Computed values

1. silicon (100)-(2×1) surface in which every dimer carries one OH group and one hydrogen atom (OH always on the same side of the row), full inhibitor layer of (dimethylamino)trimethylsilane (bound by SiMe3(NMe2) + H* → SiC3H9* + C2H7N), 1.18 nm² cell, 3.4 molecules per nm²: r2SCAN+rVV10 (remark: this method missed its lab check on layers' densities and losses) average ΔE of reaction per molecule -0.89 eV, reaction energy for reinstating the most weakly bound molecule in the layer -0.94 eV
2. the gas-phase dissociation Cu(allyl)⁺ → Cu⁺ + allyl: ωB97M-V//ωB97X-D3(BJ) (remark: not checked against measurements) reaction energy for dissociation at 0 K 2.24 eV
3. wurtzite AlN in which Zn replaces 2.08% of the cations and O replaces 2.08% of the anions, stress-free, one quasi-random Al47ZnN47O cell, single domain: DFT-PBEsol (remark: not checked against measurements) piezoelectric coefficient e33 1.57 C m⁻², piezoelectric coefficient e31 -0.62 C m⁻², piezoelectric coefficient e15 -0.34 C m⁻², effective thin-film piezoelectric coefficient e31,f -1.10 C m⁻²
4. gaseous YCp2, name: bis(cyclopentadienyl)yttrium: ωB97M-V//ωB97X-D3(BJ) (remark: not checked against measurements; spin-contaminated) vertical electron affinity 0.17 eV, EA_adiab 0.31 eV, anion VDE 0.31 eV
5. CH2N on Mo(111): rev-vdW-DF2 shortest C–Mo bond length between adsorbate and surface 2.24 angstrom, shortest N–Mo bond length between adsorbate and surface 2.07 angstrom, C–H bond distance in the adsorbate 1.10 angstrom, C–N bond distance in the adsorbate 1.40 angstrom
6. regular In–O bond near the a-SiO2/a-InGaZnO4 interface (model 2), 0.4 Å into the amorphous SiO2 from interface 1, total charge 0, reaction: In-O + H2O → In-OH + H-O: HISS + transition-state theory with a kT/h prefactor (remark: one path at one site in one model; the bonds that change differ from those named; an end point may not be fully relaxed; may include a change elsewhere in the stack; the start differs between HSE06 and r2SCAN; not checked against measurements) log10(kf/s⁻¹) with zero-point energy correction at 125 °C -17.4, log10(kf/s⁻¹) with zero-point energy correction at 400 °C -4.8
7. a single Ru adatom on Ta(110) with Cr in a quarter of its top layer: RPBE (remark: the same calculation in r2SCAN+rVV10 missed its lab check on metal adatoms; the added element's arrangement is assumed) adsorption energy referenced to the isolated gas-phase atom (negative if bound) -6.446 eV
8. zincblende boron arsenide, Sn_B, in the growth that favours it most, with chemical potentials relative to the elements of -0.16 eV for Sn and -0.24 eV for B: r2SCAN with HSE06 band edges (remark: not converged with the cell's size; not checked against measurements) formation energy (charge +1, Fermi level at VBM) 2.77 eV, energy of defect formation with the Fermi level at the gap centre 3.69 eV
9. a-Si3N4 surface bearing 4.3 NH2 groups and 4.3 NH groups per nm², WCl5 adsorbed on a full inhibitor layer of acetylacetone (enol) (bound by Hacac + NH2* → C5H7O2* + NH3; 3.4 per nm²), less one molecule per cell,, 1.16 nm² cell, gas at 10 Pa: transition-state theory on optB88-vdW//r2SCAN+rVV10 (remark: not checked against measurements; one patch of a glass that a learned potential made; the slab has a lower form; with estimated vibrations) common logarithm of the fraction of sites occupied by the intact molecule at equilibrium at 400 °C, disregarding reactions -0.9
10. monoclinic zirconia (P21/c, #14), S_O, on the 4e site with 3 Zr + 1 O neighbours at a mean 2.21 Å: hybrid DFT (HSE06) (remark: an unsure finite-size correction; the host's gap may be too narrow) charge-state transition level (+6/+4) referenced to the VBM 1.42 eV, charge-state transition level (+6/+4) under the CBM 3.84 eV
11. melt-quenched amorphous InGaZnO4 (quench rate 3 K/ps), O atom (bonded to 1 In, 2 Ga and 1 Zn; 2.81 Å from the defect) at an O vacancy (charge 0; the missing O was bonded to 3 In; nearest metals In at 1.9 Å, In at 2.0 Å, In at 2.1 Å, Zn at 2.9 Å and Ga at 3.4 Å): DFT (r2SCAN) (remark: such values missed their lab check; a learned potential made the glass) ¹⁷O C_Q 3.11 MHz, EFG tensor asymmetry 0.88
12. La on Al's site in a stack of amorphous Al2O3 between Ru(0001) electrodes, 8.9 Å from the electrode's outer plane at interface 2, in the amorphous Al2O3, at a site bonded to 4 O, 10.5×10¹³ per cm²: DFT (r2SCAN) (remark: one site in one model; the defect moves or rebonds away from this site; includes a wider rearrangement of the stack; not checked against measurements) formation energy at the electrode's Fermi level (against double hcp La and fcc Al) -0.73 eV
13. amorphous oxide with a metal composition of In:Ga:Zn = 1:3:2, Ga atom (bonded to 4 O; 3.49 Å from the defect) at interstitial H (charge -1; as a hydroxyl; nearest metals Zn at 2.3 Å, Ga at 2.4 Å, Ga at 2.4 Å, In at 2.8 Å and In at 3.2 Å): DFT (r2SCAN) (remark: such values missed their lab check; a learned potential made the glass; metals trap two of the electrons, and in HSE06 such forms are almost never as stable as charge +1; includes a lasting rearrangement of the glass) gallium-71 quadrupolar coupling C_Q -16.1 MHz, EFG tensor asymmetry 0.40
14. Ni2Si (dinickel silicide) (Pnma, #62), freestanding 0.7-nm-thick (001)-oriented thin film, 12 atomic layers, both faces Ni-terminated and cut 0.64 Å above the next Si layer, 300 K, current along [100]: PBEsol on rescaled r2SCAN geometries (remark: not checked against measurements) ballistic conductance per width G/W at -0.2 eV relative to the Fermi level 6.44 G₀/nm, ballistic conductance per width G/W at -0.1 eV relative to the Fermi level 6.85 G₀/nm, ballistic conductance per width G/W at +0.1 eV relative to the Fermi level 6.23 G₀/nm, ballistic conductance per width G/W at +0.2 eV relative to the Fermi level 6.73 G₀/nm
15. amorphous In-Ga-Zn oxide (In:Ga:Zn = 1:1:2), Ga atom (bonded to 4 O at 1.79 to 1.87 Å), defect-free, quenched sample 1: DFT (r2SCAN) (remark: such values missed their lab check; a learned potential made the glass) gallium-71 quadrupolar coupling C_Q 15.8 MHz, EFG tensor asymmetry 0.55
16. amorphous In-Ga-Zn oxide (In:Ga:Zn = 3:1:2), O atom (bonded to 4 In; 3.15 Å from the defect) at an O vacancy holding one H (charge +1; as H on metal; the missing O was bonded to 2 In, 1 Ga and 1 Zn; nearest metals In at 2.0 Å, In at 2.2 Å, Ga at 2.3 Å, Zn at 2.9 Å and Ga at 3.3 Å): LAK on r2SCAN geometries (remark: such values missed their lab check; a learned potential made the glass) ¹⁷O C_Q 1.06 MHz